At the r2SCAN meta-GGA level, Y3NO3 (R-3m) shows a length of lattice vector a of 6.792 Å and a lattice parameter c of 16.53 Å.
According to rMS-RPBEl, a Pb dopant on an In site (PbIn) (next to 2 Ir) in SrIrIn4 (Pmma) (1 in 16) (remark: doubtful: it includes the strain energy of another functional's geometry) has a substitutional energy of 0.76 eV.
According to r2SCAN meta-GGA, neutral In on the Ga site (InGa) (site 2 of 3) in InGa5P6 (Pmm2) (24-atom cell, from the pure elements) has a formation energy E_f of 0.47 eV.
According to r2SCAN-L, neutral Ca on the Co site (CaCo) in double perovskite Ca2CoTeO6 (40-atom cell, from the pure elements) (remark: doubtful: it includes the strain energy of another functional's geometry) has a formation energy E_f of -4.39 eV.
At the r2SCAN+rVV10 level, Bi2SSeI2 (Pm) (remark: doubtful: it includes the strain energy of another functional's geometry) shows an enthalpy of formation of -0.62 eV/atom.
According to SevenNet-l3i5 (machine-learned potential), a Bi dopant on a Te site (BiTe) in beryllium telluride (P4_2/mnm) (1 in 16) has a substitutional energy of 1.87 eV.
At the r2SCAN meta-GGA level, CaCu2Si (P6_3/mmc) shows a density of states within about 0.2 eV of the Fermi energy of 0.346 states/eV per atom.
At the PBEsol+D3(BJ) level, the (100) surface of HgZn4S4Se (Imm2) (7.8 Å film) shows an electron affinity of 3.81 eV.
According to r2SCAN meta-GGA, Cu2ZrSSeTe (C2/m) has a calculated electronic band gap of 0.33 eV.
According to SCAN, Ge substituting for V in CsVCl6 (F-43m) (1 in 4) (remark: doubtful: it includes the strain energy of another functional's geometry) has a substitutional energy of 3.17 eV.
At the DFT-LDA level, the (001) surface of HfCoSi (Pnma) (10.5 Å film) shows a work function of 3.91 eV.
At the r2SCAN meta-GGA level, CrPdPt2 (P4/mmm) shows a net magnetization of 0.73 μB per atom.